First-principles data

- Ti2MoWGe4Si4 in C222: WC (remark: doubtful: it includes the strain energy of another functional's geometry) energy of mixing from TiWGe2Si2 and TiMoGe2Si2 in the F222 structure -0.305 meV/atom